ZrNi₄Zn(311) slab in F4̄3m, NM calculation
functional: r²SCAN
surface energy σ: 2.24 J/m2

CuBe₂GaTe₄(102) slab in I4̄2m
functional: r2SCAN+rVV10
surface energy σ: 0.54 J/m2

Cs₂W₂O₇(010) slab in P2₁/c
functional: r²SCAN
surface energy σ: 0.17 J/m2

Li₃Al₃Sb₄(110) slab in P4̄2m
functional: r2SCAN+rVV10
surface energy σ: 0.54 J/m2